{"compound": "Cr6InSi", "space_group": "Pm-3", "system": "+2% biaxial strain in the (001) plane", "method": "PET-OMat-S (machine-learned potential)", "elastic strain energy [meV per atom]": 9.638, "mean in-plane stress (negative in compression) [GPa]": 5.866}
{"compound": "YRhH6", "space_group": "R-3m", "system": "-3% uniaxial strain along [0001]", "method": "PBEsol", "elastic strain energy [meV per atom]": 2.484, "uniaxial tensile stress (negative in compression) [GPa]": -3.374}
{"compound": "NiAg2CuO4", "space_group": "P2/m", "system": "-0.5% biaxial strain in the (001) plane", "method": "PBEsol", "remark": "doubtful", "elastic strain energy [meV per atom]": 0.552, "mean in-plane stress (negative in compression) [GPa]": -1.197}
{"compound": "Fe7Co3PdNi3", "space_group": "P4mm", "system": "+5.4% shear strain between [001] and [100]", "method": "SevenNet-0 (machine-learned potential)", "elastic strain energy [meV per atom]": 7.191, "tangential stress [GPa]": 3.730}
{"compound": "Sr4AuZn3", "space_group": "Pmm2", "system": "-3% biaxial strain in the (001) plane", "method": "vdW-DF-C09", "remark": "doubtful", "elastic strain energy [meV per atom]": 9.393}
{"compound": "rutile MoO2", "system": "+1.5% biaxial strain in the (110) plane, other dimensions held", "method": "PET-OMat-S (machine-learned potential)", "elastic strain energy [meV per atom]": 9.068, "mean in-plane stress (negative in compression) [GPa]": 7.826}
{"compound": "Hg6ZnCd5Se4Te8", "space_group": "Fmm2", "system": "+3.6% shear strain between [100] and [010]", "method": "r²SCAN", "elastic strain energy [meV per atom]": 1.216, "tangential stress [GPa]": 0.332}
{"compound": "Pb2SeS", "space_group": "P4/mmm", "system": "+1.5% biaxial strain in the (001) plane, other dimensions held", "method": "PBEsol", "elastic strain energy [meV per atom]": 5.423, "mean in-plane stress (negative in compression) [GPa]": 2.101}
{"compound": "Mg2GeSe4", "space_group": "Fd-3m", "system": "-0.75% biaxial strain in the (001) plane", "method": "PET-OMat-S (machine-learned potential)", "elastic strain energy [meV per atom]": 0.691, "mean in-plane stress (negative in compression) [GPa]": -0.644}
{"compound": "Cu2ZnSnSSe3", "space_group": "P1", "system": "-1% uniaxial strain along [001]", "method": "PBEsol", "elastic strain energy [meV per atom]": 0.507, "uniaxial tensile stress (negative in compression) [GPa]": -0.717}
{"compound": "AgCu2I4", "space_group": "P-42m", "system": "+1% biaxial strain in the (110) plane", "method": "MACE-MPA-0 (machine-learned potential)", "elastic strain energy [meV per atom]": 0.700, "mean in-plane stress (negative in compression) [GPa]": 0.327}
{"compound": "Sb4Ta2O11", "space_group": "P-1", "system": "+3% biaxial strain in the (001) plane, other dimensions held", "method": "MACE-MPA-0+D3(BJ) (machine-learned potential)", "elastic strain energy [meV per atom]": 13.75, "mean in-plane stress (negative in compression) [GPa]": 4.249}
{"compound": "AgSnTlS3", "space_group": "Cmcm", "system": "+1.6% biaxial strain in the (001) plane, other dimensions held", "method": "PBEsol", "elastic strain energy [meV per atom]": 1.847, "mean in-plane stress (negative in compression) [GPa]": 0.997}
{"compound": "TlInCl6", "space_group": "C2", "system": "-1.2% biaxial strain in the (001) plane", "method": "PET-OMat-S+D3(BJ) (machine-learned potential)", "elastic strain energy [meV per atom]": 1.257, "mean in-plane stress (negative in compression) [GPa]": -0.625}
{"compound": "NbV5", "space_group": "Cmmm", "system": "-1.5% biaxial strain in the (001) plane, other dimensions held", "method": "PET-OMAD-S (machine-learned potential)", "elastic strain energy [meV per atom]": 6.973, "mean in-plane stress (negative in compression) [GPa]": -5.572}
{"compound": "SnHg3Se4", "space_group": "I-42m", "system": "+2% uniaxial strain along [100], other dimensions held", "method": "PBEsol", "elastic strain energy [meV per atom]": 1.909, "uniaxial tensile stress (negative in compression) [GPa]": 1.029}
{"compound": "Nb5Ir4Pd", "space_group": "P4/mmm", "system": "-1% uniaxial strain along [001]", "method": "MACE-MPA-0 (machine-learned potential)", "elastic strain energy [meV per atom]": 1.576, "uniaxial tensile stress (negative in compression) [GPa]": -3.115}
{"compound": "BaCuBiS3", "space_group": "P2_1/m", "system": "+1.5% uniaxial strain along [010]", "method": "PBEsol", "elastic strain energy [meV per atom]": 1.367, "uniaxial tensile stress (negative in compression) [GPa]": 1.240}
{"compound": "cubic V4GaS8", "system": "+0.75% biaxial strain in the (001) plane", "method": "PET-OMAD-S (machine-learned potential)", "elastic strain energy [meV per atom]": 0.719, "mean in-plane stress (negative in compression) [GPa]": 0.927}
{"compound": "W3MoCu2Al10", "space_group": "P4/mmm", "system": "-0.5% biaxial strain in the (001) plane", "method": "PET-OMat-S (machine-learned potential)", "elastic strain energy [meV per atom]": 0.799, "mean in-plane stress (negative in compression) [GPa]": -1.740}
{"compound": "C18H16N2O4", "space_group": "P-1", "system": "-1% biaxial strain in the (100) plane", "method": "r²SCAN+D3(BJ)", "elastic strain energy [meV per atom]": 0.097, "mean in-plane stress (negative in compression) [GPa]": -0.148}
{"compound": "PtAuAg2", "space_group": "R-3m", "system": "+2.4% uniaxial strain along [0001], other dimensions held", "method": "PET-MAD-S 1.6 (machine-learned potential)", "elastic strain energy [meV per atom]": 5.370, "uniaxial tensile stress (negative in compression) [GPa]": 4.160}
{"compound": "L12 PdCu3", "space_group": "Pm-3m", "system": "+1.5% uniaxial strain along [110]", "method": "r²SCAN", "elastic strain energy [meV per atom]": 1.290, "uniaxial tensile stress (negative in compression) [GPa]": 2.124}
{"compound": "Cu2HgSiSeS2Te", "space_group": "Cm", "system": "+3% uniaxial strain along [001]", "method": "r²SCAN", "elastic strain energy [meV per atom]": 3.872, "uniaxial tensile stress (negative in compression) [GPa]": 1.881}